Computed values

| Crystal | Symmetry | Case | Method | Remark | IP [eV] |
|---|---|---|---|---|---|
| (001) monoclinic O4SeSr surface | P21/c | slab thickness = 3.5 Å | PBEsol | - | 7.17 |
| AlPSSi | - | point defect S_P⁰ in a sheet, 48-atom simulation cell | HSE12s | doubtful: the cell's symmetry or starting geometry may have kept it from a lower structure | 4.53 |
| ordered Hf0.5Zr0.5S0.5Se1.5 | - | point defect V_Se⁰ (site 1 of 3) in a sheet, 48-atom simulation cell | HSE06 | doubtful | 4.89 |
| triclinic gadolinium copper oxide (Gd3CuO6) | P-1 | (110) face, slab thickness = 5.9 Å | r2SCAN | - | 5.62 |
| Cr2TeO6 | - | (001) film, about 9 Å thick | LDA | - | 6.57 |
| scandium iodide (ScI3) | - | point defect Y_Sc in a sheet, substitution level 1/8 | r²SCAN+D3(BJ)-ATM | - | 6.58 |
| ScIrO4 | P21/c | (001) surface, 10.6 Å film | HSE06 | - | 6.17 |
| (100) tetragonal ordered GaP0.75Sb0.25 surface | I-42m | slab thickness = 11.2 Å | r2SCAN | - | 4.81 |
| Sn2TeS6 | P-31m | sheet, 4 layers | LDA | - | 6.14 |
| (001) Ge2NaO6Sc pyroxene surface | - | slab thickness = 8.0 Å | LDA | - | 5.91 |
| (110) monoclinic GeO6Ti2 surface | C2/c | slab thickness = 7.7 Å | LDA | - | 8.28 |
| 12H-CdI2 | P-3m1 | two-dimensional crystal, 2-layer-thick film | HSE06+D3 | - | 7.00 |
| (100) tetragonal AsCaNNi surface | P4/nmm | slab thickness = 3.7 Å | PBEsol | - | 3.35 |
| BaMgBiH | P4/nmm | (100) surface, 9.4 Å film | PBEsol | - | 3.40 |
| hexagonal lithium barium phosphide (LiBaP) | P63/mmc | (11-20) face, slab thickness = 6.7 Å | PBEsol | - | 3.01 |
| Ba4PBiO | I4mm | (100) surface, 10.2 Å film | HISS+SOC | - | 1.98 |
| tetragonal bismuth niobium oxide (BiNbO4) | I41/a | (101) face, slab thickness = 9.6 Å | r²SCAN+rVV10 | - | 6.14 |
| (10-11) hexagonal Gd2O2S surface | P-3m1 | slab thickness = 5.9 Å | PBEsol | - | 2.07 |
| ZrO2 | C2/m | (110) surface, 9.0 Å film | TASK | - | 7.25 |
| (010) monoclinic BrCl2LiMg surface | P21/m | slab thickness = 5.6 Å | WC | - | 6.95 |
| (010) monoclinic ordered CdS0.2Se0.4Te0.4 surface | Cm | slab thickness = 8.8 Å | PBEsol | - | 5.54 |
| magnesium manganese chloride (Mg2MnCl6) | - | two-dimensional crystal | LDA | - | 6.51 |
| CaZnPH | P63mc | (11-20) surface, 7.9 Å film | r2SCAN | - | 4.29 |
| monoclinic scandium gallium aluminum oxide (ScGa2AlO6) | C2/c | (001) face, slab thickness = 7.7 Å | r²SCAN+rVV10 | - | 6.73 |